Computed values

ωB97M-V/C-PCM//B3LYP-D4 with no outer waters gives the reduction half-reaction of [MoO3F(H2O)]⁻ in aqueous solution, [MoO3F(H2O)]⁻ + H2O + H⁺ + e⁻ → [MoOF(OH)3(H2O)]⁻ (remark: the same calculation in ωB97M-V/SMD missed its lab check) an E⁰ vs. standard hydrogen electrode of 0.16 V.
r2SCAN-D4/SMD//B3LYP-D4 with 12 explicit outer waters predicts that the aqueous half-reaction [VOF(OH)(H2O)3]⁺ + e⁻ ⇌ [VOF(OH)(H2O)3] (remark: the method's mean absolute error on like measurements is 0.30 V; a structure keeps a stray imaginary mode) has an E⁰ vs. standard hydrogen electrode of 0.42 V.
LC-ωPBE-D3(BJ)/SMD//B3LYP-D4 with no outer waters predicts that the aqueous half-reaction [TiOF4]²⁻ + H2O + H⁺ + e⁻ ⇌ [TiF4(OH)(H2O)]²⁻ (remark: the same calculation in ωB97M-V/SMD missed its lab check; the method's mean absolute error on like measurements is 0.44 V) has an E⁰ vs. standard hydrogen electrode of -0.62 V.
r2SCAN-D4/SMD//B3LYP-D4 with no outer waters predicts that the aqueous half-reaction [WOF5]⁻ + H⁺ + e⁻ ⇌ [WF5(OH)]⁻ (remark: the same calculation in ωB97M-V/SMD missed its lab check; the method's mean absolute error on like measurements is 0.26 V) has an E⁰ vs. standard hydrogen electrode of -0.84 V.
PBE0-D3(BJ)/SMD//B3LYP-D4 with no outer waters and a literature proton hydration energy predicts that the 0/−1 couple of [Ce(C10H12N2O8)(H2O)2] in water (ligand, in any protonation state: ethylenediaminetetraacetate) (remark: the same calculation in ωB97M-V/SMD missed its lab check; the method's mean absolute error on like measurements is 0.38 V) has an E⁰ vs. standard hydrogen electrode of 0.95 V.
ωB97M-V/SMD//B3LYP-D4 with 12 explicit outer waters plus a DLPNO-CCSD(T) correction found without them predicts that the aqueous half-reaction [PtCl2(OH)4]²⁻ + 2 H⁺ + 2 e⁻ ⇌ [PtCl2(OH)2]²⁻ + 2 H2O (remark: the method's mean absolute error on like measurements is 0.08 V) has an E⁰ vs. standard hydrogen electrode of 0.97 V.
LC-ωPBE-D3(BJ)/SMD//B3LYP-D4 with no outer waters gives the aqueous half-reaction [WO2F2(OH)(H2O)]⁻ + H⁺ + e⁻ ⇌ [WOF2(OH)2]⁻ + H2O (remark: the same calculation in ωB97M-V/SMD missed its lab check; the method's mean absolute error on like measurements is 0.44 V) an E⁰ vs. standard hydrogen electrode of -0.34 V.
r2SCAN-D4/SMD//B3LYP-D4 with 12 explicit outer waters predicts that the cathodic half-reaction [Cu(NH3)2(H2O)4]³⁺ + e⁻ → [Cu(NH3)2(H2O)4]²⁺ in aqueous medium (remark: the method's mean absolute error on like measurements is 0.30 V) has an E⁰ vs. standard hydrogen electrode of 1.73 V.
ωB97M-V/C-PCM//B3LYP-D4 with no outer waters gives the reduction [TeOF(OH)4]⁻ + 2 H⁺ + 2 e⁻ → [TeOF(OH)2]⁻ + 2 H2O in aqueous solution (remark: the same calculation in ωB97M-V/SMD missed its lab check) an E⁰ vs. standard hydrogen electrode of 0.99 V.
ωB97M-V/SMD//B3LYP-D4 with 12 explicit outer waters gives the reduction [Cu(C6H12NO4)(H2O)2]⁺ + e⁻ = [Cu(C6H12NO4)(H2O)] + H2O in aqueous solution (ligand, in any protonation state: bicinate) (remark: the method's mean absolute error on like measurements is 0.19 V) an E⁰ vs. standard hydrogen electrode of -0.28 V.
PBE0-D3(BJ)/SMD//B3LYP-D4 with 12 explicit outer waters gives the aqueous half-reaction [GeF(OH)3(H2O)] + 2 e⁻ ⇌ [GeOF(OH)]²⁻ + 2 H2O (remark: the method's mean absolute error on like measurements is 0.19 V) an E⁰ vs. standard hydrogen electrode of -0.73 V.
LC-ωPBE-D3(BJ)/SMD//B3LYP-D4 with no outer waters and a literature proton hydration energy predicts that the aqueous half-reaction [Cu(H2P2O7)(H2O)5] + e⁻ ⇌ [Cu(H2P2O7)(H2O)2]⁻ + 3 H2O (ligand, in any protonation state: pyrophosphate) (remark: the same calculation in ωB97M-V/SMD missed its lab check; the method's mean absolute error on like measurements is 0.44 V) has an E⁰ vs. standard hydrogen electrode of 0.57 V.
ωB97M-V/SMD//B3LYP-D4 with 12 explicit outer waters gives the reduction of [SnCl2(OH)2(H2O)2] to [SnCl2(H2O)] in aqueous solution, taking up 2 H⁺ and 2 e⁻ and releasing 3 H2O (remark: the method's mean absolute error on like measurements is 0.19 V) an E⁰ vs. standard hydrogen electrode of 0.19 V.
r2SCAN-D4/SMD//B3LYP-D4 with 12 explicit outer waters gives the aqueous half-reaction [Cu(C4H5NO4)(H2O)2] + e⁻ ⇌ [Cu(C4H5NO4)(H2O)]⁻ + H2O (ligand, in any protonation state: L-aspartate) (remark: the method's mean absolute error on like measurements is 0.30 V) an E⁰ vs. standard hydrogen electrode of -0.23 V.
ωB97M-V/C-PCM//B3LYP-D4 with no outer waters and a literature proton hydration energy predicts that [VOF3(HF)(H2O)](aq) + e⁻ ⇌ [VF4(OH)(H2O)]⁻(aq) (remark: the same calculation in ωB97M-V/SMD missed its lab check) has an E⁰ vs. standard hydrogen electrode of 1.44 V.
PBE0-D3(BJ)/SMD//B3LYP-D4 with 12 explicit outer waters gives the aqueous half-reaction [MoO2Cl2(OH)(H2O)]⁻ + e⁻ ⇌ [MoOCl2(OH)3]²⁻ (remark: the method's mean absolute error on like measurements is 0.19 V) an E⁰ vs. standard hydrogen electrode of 0.04 V.